Computed values

According to DFT (r2SCAN), the (100) facet of NiCoMo2 (I4/mmm, tetragonal) (film thickness 3.7 Å) has a mean distance to the nearest neighbour of 2.393 Å, a distance between the film's outermost nuclei of 1.925 Å and a shortest distance between two atoms of 2.380 Å. At the DFT-PBEsol level, the (10-10) facet of Rh2RuZr3 (P-3m1, trigonal) (film thickness 15.9 Å) shows a surface energy of 1.9 J/m². At the hybrid DFT (HSE06) level, the (100) facet of Ni5Rh4 (I4/mmm, tetragonal) (film thickness 3.9 Å) (remark: doubtful: it includes the strain energy of another functional's geometry) shows a surface energy of 1.9 J/m². At the TM level, CrU2N3 (Immm, orthorhombic) (remark: doubtful) shows a net moment of 0.3 μB per atom. According to hybrid DFT (HSE06), the (001) facet of PtScMg (Pnma, orthorhombic) (film thickness 12.4 Å) has a density of states within about 0.2 eV of the Fermi level of 0.479 states/eV per atom. According to DFT (r2SCAN), the (10-10) facet of TiHfGe (P-62m, hexagonal) (film thickness 6.1 Å) has a surface energy of 2.4 J/m². At the DFT (r2SCAN) level, a phosphorus-on-tellurium substitution (PTe) in RuSc6Te2 (P31m, trigonal) (1 of 6 replaced) shows a lattice constant a of 7.632 Å, a lattice constant c of 3.873 Å, a mean distance from the doped site to its 9 nearest neighbours of 2.867 Å and a change in volume per atom of -1.749 %. According to hybrid DFT (HSE06), a neutral vacant copper site (VCu) in CuRhMg2Ba4 (P-6m2, hexagonal) (32-atom cell, μi = μi(pure element)) (remark: doubtful: it includes the strain energy of another functional's geometry) has a defect formation energy of 0.4 eV.